Hf in P63/mmc, Li migration by the vacancy mechanism, on Hf's site, paired with a vacancy of Hf | r²SCAN | m_Li, lowest-energy state 0 μ_B | relaxation volume in the lowest-energy state -12.0 Å³ | minimum Li-Hf distance in the ground state 3.10 Å